According to HSEsol, Pd5AgP in P4/mmm has a density of states N(E) averaged over approximately E_F ± 0.4 eV of 0.326 states/eV per atom. At the PBEsol level, triclinic Y6As2PTe3 in P-1 shows a density of states N(E) averaged over approximately E_F ± 0.4 eV of 0.341 states/eV per atom. At the r²SCAN level, Ni3PdAl4 in R3 shows a density of states N(E) averaged over approximately E_F ± 0.4 eV of 0.345 states/eV per atom and an enthalpy of mixing ΔH_mix from the P213 end members PdAl and NiAl of 25.43 meV atom⁻¹. According to HSE06, the Ga_{Cu} defect in orthorhombic CuSr2O3 in Immm (1 out of 5) (remark: doubtful: the average over energy may be far from the value at the Fermi level itself, and can even change the other way) has a density of states N(E) averaged over approximately E_F ± 0.4 eV of 0.106 states/eV per atom. At the rVV10 level, trigonal MoZrS4 in P-3m1 shows a density of states N(E) averaged over approximately E_F ± 0.4 eV of 0.251 states/eV per atom. According to HSE06, the C_{i}^{×} defect in tetragonal Ti3B2 in P4/mbm (30 atoms/cell) has a density of states N(E) averaged over approximately E_F ± 0.4 eV of 0.628 states/eV per atom. At the BEEF-vdW level, the Al_{Zn} defect in tetragonal ZnSr4Ba in P4/mmm (1 out of 4) shows a density of states N(E) averaged over approximately E_F ± 0.4 eV of 1.234 states/eV per atom. According to mBEEF, the W_{Mo} defect in rhombohedral Al3Mo2V2 in R-3m (1 out of 8) has a density of states N(E) averaged over approximately E_F ± 0.4 eV of 0.602 states/eV per atom. According to PBEsol, the Va_{Ni}^{×} defect (site 2 of 4) in rhombohedral Au3Ni8Sc in R3m (36 atoms/cell) has a density of states N(E) averaged over approximately E_F ± 0.4 eV of 1.181 states/eV per atom. According to r²SCAN, the Sn_{In} defect in monoclinic InY4S2 in P2_1/m (1 out of 4) has a density of states N(E) averaged over approximately E_F ± 0.4 eV of 0.590 states/eV per atom. According to SOGGA, the Al_{Zn} defect (site 1 of 2) in monoclinic Zn6Ag6Sr in C2/m (1 out of 12) has a density of states N(E) averaged over approximately E_F ± 0.4 eV of 0.320 states/eV per atom. At the LDA level, orthorhombic NiNb in Pmma shows a density of states N(E) averaged over approximately E_F ± 0.4 eV of 1.000 states/eV per atom.